Simulation summary

r2SCAN ΔSCF on HSE06 geometries run on SiO2 on Si0.75Ge0.25(001) strained to Si, Ge atom (bonded to 2 Si at 2.41 to 2.53 Å and 1 Ge at 2.44 Å; 2.0 Å from the defect's centre; 5.8 Å into the Si0.75Ge0.25 from the interface) at a Si vacancy (charge 0; 4.8 Å into the Si0.75Ge0.25 from the interface) in a stack (remark: atoms' shifts narrowly missed their lab check; one small model of the interface; the alloy is an ordered stand-in) finished: shift in the germanium 2p core-electron binding energy from its mean inside the pristine Si0.75Ge0.25 = -0.08 eV
ωB97M-V//ωB97X-D3(BJ) run on Mo(C2H4)(CO)4⁻ + CO⁺ ion-pair channel of gas-phase Mo(C2H4)(CO)5 under electron impact (remark: not checked against measurements) finished: thermodynamic energy threshold E_thr at 0 K = 14.16 eV
HSE06 on r2SCAN geometries run on Ga-Zn-O in the amorphous phase (Ga:Zn at. ratio 1:2), Ga atom (bonded to 4 O; 3.49 Å from the defect) at interstitial H (charge -1; as a hydroxyl; nearest metals Ga at 2.4 Å, Zn at 2.5 Å, Zn at 2.5 Å, Zn at 2.6 Å and Zn at 3.0 Å) (remark: such values missed their lab check; a learned potential made the glass; it may ionize in a larger cell; metals trap two of the electrons, and in HSE06 such forms are almost never as stable as charge +1) finished: ⁷¹Ga quadrupole coupling constant (C_Q) = 25.8 MHz
ωB97M-V/SMD//B3LYP-D4 run on reaction of Si(CH3)4 with HF in water to give CH4 and SiF(CH3)3, undissociated molecules at 1 mol/L in pure water, no explicit solvent (remark: checked against only a few measurements; the continuum hydrates HF too weakly) finished: Gibbs free energy of reaction at 25 °C = -144.8 kJ/mol, ΔE_rxn (electronic) = -142.5 kJ/mol
HSE06-D3//r2SCAN+rVV10 run on CO2/Cu2O(111), clean surface, coverage 0.81 per nm², intact (remark: distant slab atoms move, so it may depend on the cell's size; the surface is metastable, as it has a lower form) finished: adsorbate binding energy Eb (more negative = stronger binding) = -0.36 eV
r²SCAN run on RhNbP (Pnma, #62), r2SCAN structure, axes b < a < c finished: areal ballistic conductance for transport normal to the (111) plane = 0.481 ×10¹⁵ S/m²
r²SCAN run on oxygen vacancy in amorphous InGaZnO4, 168-atom sample no. 7 (remark: a learned potential made the glass; not checked against measurements) finished: all-O-site mean energy relative to the global minimum found, q = +2, each site only locally optimized = 1.74 eV, standard deviation of the energy over all oxygen sites, charge +2, each only locally relaxed = 0.70 eV
r²SCAN run on amorphous oxide with a metal composition of In:Ga:Zn = 1:1:2, Zn atom (bonded to 4 O; 3.83 Å from the defect) at interstitial H (charge -1; as H on metal; nearest metals Ga at 1.6 Å, Ga at 2.4 Å, In at 2.4 Å, Zn at 2.5 Å and Zn at 3.2 Å) (remark: not checked against measurements; a learned potential made the glass; usually not the lowest form at this charge; without the cell's charged background, about 0.2 eV higher per unit of positive charge; with the core hole its sign may differ) finished: initial-state contribution to the Zn 1s binding energy shift from the average over Zn atoms in the defect-free film = -0.03 eV, initial-state ΔBE(Zn 1s) vs. the same atom without the defect = 0.27 eV
LC-ωPBE-D3(BJ)/SMD//B3LYP-D4 with no outer waters run on aqueous half-reaction [SnF2(OH)2(H2O)2] + 2 H⁺ + 2 e⁻ ⇌ [SnF2(H2O)] + 3 H2O (remark: the same calculation in ωB97M-V/SMD missed its lab check; the method's mean absolute error on like measurements is 0.44 V) finished: E° vs SHE = 0.32 V
ωB97M-V//ωB97X-D3(BJ) run on gas-phase dissociative electron attachment e⁻ + SiHEt2 → SiHEt + C2H5⁻ (remark: not checked against measurements) finished: thermodynamic energy threshold E_thr at 0 K = 2.68 eV
r2SCAN+rVV10 run on cobalt-doped tetragonal HfO2 (space group P42/nmc) with Co on 9.38% of its cation sites and compensating vacancies on 4.69% of its O sites, stress-free, one quasi-random Hf29Co3O61 cell (remark: this method missed its lab check; the tetragonal cell is distorted, and is tetragonal only on average) finished: mean static relative permittivity at constant strain = 24.0, lowest eigenvalue of the clamped static dielectric tensor = 21.1, intermediate principal static dielectric constant (strain-clamped) = 23.8, largest principal static εr at constant strain = 27.1
ωB97M-V/SMD//B3LYP-D4 run on first intermediate of Si-N bond cleavage by HF2⁻ in the silicon nitride cluster model Si(NH2)F2-N(SiH3)2 in aqueous solution, 3 further explicit waters, etchant at 1 mol/L, associative path; at this point: adduct finished: WBI of the Si–N bond to the leaving group = 0.71, partial charge on the central Si from IAO population analysis = 1.90 e, partial charge on the leaving nitrogen from intrinsic atomic orbital analysis = -1.33 e